When tetragonal YC2 (space group I4/mmm) (r2SCAN structure) is calculated with LAK, the average carrier speed at the Fermi level is 10.5 ×10⁵ m/s.